DFT results

aqueous species Fe(CN)5(H2O)³⁻, octahedral, singlet, ligand bound by 5 C; ligand, in any protonation state: cyanide by B3LYP-D4/C-PCM with 12 explicit outer waters (remark: a species may have a lower form) → average distance between Fe and the ligand's coordinating C 1.928 Å, ⟨r(Fe–OH2)⟩ 2.159 Å, number of hydrogen bonds donated to outer-sphere water molecules 2, no. of H-bonds accepted from outer H₂O 12
aqueous [Fe(CN)3(H2O)3], octahedral, doublet, ligand bound by 3 C; ligand, in any protonation state: cyanide by B3LYP-D4/C-PCM with 12 explicit outer waters → average distance between Fe and the ligand's coordinating C 1.926 Å, ⟨r(Fe–OH2)⟩ 1.980 Å, number of hydrogen bonds donated to outer-sphere water molecules 6, no. of H-bonds accepted from outer H₂O 3